1. Be4MnSe5 (space group No. 82): r2SCAN shifted to the HSE06 gap refractive index in the long-wavelength limit 2.32, ε_inf 5.39, refractive index at a wavelength of 589 nm 2.40, static electronic birefringence 0.007, refractive-index anisotropy at 589 nm 0.008, Abbe no. 23